{"formula": "Mg₂HgCdSe₄", "sg": "I4̄2m", "xc": "mBJ", "calculated mBJ band gap indirectness (E_dir − Eg) [eV]": 0.00}